{"compound": "Ti₆CN₂O₃(1 0 0)", "space_group": "C2/m, #12", "system": "t_film = 12.8 Å", "method": "r²SCAN", "surface energy [J/m2]": 1.50}